DFT results

[harmonic transition-state theory on optB88-vdW//rev-vdW-DF2] CHOH* → COH* + H* step on the (001) face of Al/Cu-terminated η2-CuAl, indexed with b < c < a (remark: the same calculation in rev-vdW-DF2 missed its lab check on barriers): 200 °C forward rate constant, log10(k/s⁻¹) = -1.8, 300 °C forward rate constant, log10(k/s⁻¹) = 0.9, 400 °C forward rate constant, log10(k/s⁻¹) = 2.8, log10 kb (s⁻¹ per site, unit coverages) at 300 °C = 7.7